{"formula": "oxygen vacancy (V_O) close to the interface between amorphous HfO2 and amorphous In3GaZn2O8", "case": "5.5 Å from interface 2 in a-HfO2, coordinated by 3 Hf", "xc": "TASK", "remark": "one site in one model; one charge is only metastable; not converged with the cell's size; a lower structure may be missing; the same calculation in HSE06 missed its lab check", "transition level above valence band of amorphous In3GaZn2O8 (+2/0) [eV]": 3.54}
{"formula": "oxygen-vacancy–nitrogen complex near the interface of an amorphous Al2O3 film on amorphous In3GaZn2O8", "case": "d_int = 0.4 Å (in a-Al2O3, from interface #2)", "xc": "HSE06 hybrid DFT", "remark": "one site in one model; a metastable level; this method missed its lab check", "transition level above valence band of amorphous In3GaZn2O8 (0/-1) [eV]": 1.31}